Formula, Case, Method, Remark, ΔH(298 K) relative to separated reactants [kJ mol⁻¹]
product complex of the gas-phase ligand exchange Rh(EtCp)(cod) + AlH3 → RhH(cod) + AlH2(EtCp), "singlet; cod: 1,5-cyclooctadiene", r2SCAN-D4//ωB97X-D3(BJ), not checked against measurements, -102.0
association complex formed by WH3F3 and BH3 in the gas phase before they exchange ligands to yield WH4F2 and BH2F, singlet, PW6B95-D3(BJ)//ωB97X-D3(BJ), not checked against measurements, -104.7
prereaction complex for gas-phase formation of Ti(NH2)3Br and HBr from Ti(NH2)2Br2 and NH3 by protonolysis, singlet, PBE0-D3(BJ)//ωB97X-D3(BJ), not checked against measurements, -60.2
product complex of the gas-phase protolysis Ir(acac)(CO)2 + PH3 → Ir(PH2)(CO)2 + Hacac, "singlet; Hacac: acetylacetone (enol), acac: acetylacetonate", PBE0-D3(BJ)//ωB97X-D3(BJ), not checked against measurements, 10.8